According to PBEsol, RuMn<sub>3</sub>S<sub>8</sub> (R-3) has a formation energy of -0.64 eV/atom.
At the PBEsol level, Fe7Co (P2/m) (remark: doubtful: it includes the strain energy of another functional's geometry) shows a formation energy of 0.00 eV/atom.
At the PBEsol level, Mg2TiSnO6 (R3) shows a formation energy of -2.61 eV/atom.
Experimentally, Fe3Si (Fm-3m) has a formation enthalpy of -93.8 kJ/mol (298 K). At the PET-OMat-S (machine-learned potential) level, triiron silicide (Fe<sub>3</sub>Si) (Fm-3m) shows a formation energy of -0.31 eV/atom.
At the PBEsol level, MgHgZnTe3 (P3m1) (P3m1 order with 50% unlike pairs) shows a formation energy of -0.43 eV/atom.
According to PBE, Sn<sub>2</sub>ZrSiO<sub>6</sub> (Amm2) has a formation energy of -2.23 eV/atom.
At the PET-OMat-S (machine-learned potential) level, FeNi<sub>7</sub> (C2/m) shows a formation energy of -0.04 eV/atom.
At the PBE level, NbSiC<sub>2</sub> (P6<sub>3</sub>mc) (remark: doubtful: it includes the strain energy of another functional's geometry) shows a formation energy of 0.10 eV/atom.
According to PBE+D3(BJ), WTiSSe3 (P3m1) has a formation energy of -0.84 eV/atom.
According to optB88-vdW, GeSc<sub>2</sub>Te<sub>4</sub> (R3m) has a formation energy of -0.93 eV/atom.
According to PBE, MoCrC<sub>2</sub> (P6<sub>3</sub>/mmc) (remark: doubtful: it includes the strain energy of another functional's geometry) has a formation energy of 0.01 eV/atom.
According to MACE-MPA-0 (machine-learned potential), HfZr<sub>3</sub>Ti<sub>2</sub>N<sub>6</sub> (Amm2) has a formation energy of -1.72 eV/atom.
According to rev-vdW-DF2, Ga<sub>4</sub>N (P-43m) has a formation energy of 0.18 eV/atom.
According to r2SCAN, SnSi<sub>4</sub>C<sub>5</sub> (R3m) (remark: doubtful: it includes the strain energy of another functional's geometry) has a formation energy of -0.02 eV/atom.
At the MACE-MPA-0 (machine-learned potential) level, RhTi<sub>5</sub>Al<sub>6</sub> (P4/mmm) shows a formation energy of -0.51 eV/atom.
At the PET-OMAD-S+D3(BJ) (machine-learned potential) level, Sn<sub>3</sub>GeSi<sub>2</sub>N<sub>8</sub> (Pm) shows a formation energy of -0.35 eV/atom.
According to PBEsol, CoIr3Sn4 (R3) has a formation energy of -0.07 eV/atom.
According to r2SCAN, SbGa3N2AsP (Cm) has a formation energy of -0.02 eV/atom.
At the SevenNet-0 (machine-learned potential) level, HfTaCSi (R3m) shows a formation energy of -0.72 eV/atom.
According to PBE, InAuO (Cmme) (remark: doubtful: it includes the strain energy of another functional's geometry) has a formation energy of -0.26 eV/atom.
At the LDA level, CaLa<sub>2</sub>TiO<sub>6</sub> (P2<sub>1</sub>/c) (remark: doubtful: it includes the strain energy of another functional's geometry) shows a formation energy of -3.67 eV/atom.
According to PET-OMAD-S (machine-learned potential), Al<sub>3</sub>InGa<sub>2</sub>N<sub>6</sub> (P3m1) has a formation energy of -0.90 eV/atom.
At the PBEsol level, vacancy-ordered double perovskite cesium hexachlorostannate (Fm-3m) shows a formation energy of -1.62 eV/atom.
At the AM05 level, Mn2RhCoGe2 (P-6m2) shows a formation energy of -0.26 eV/atom.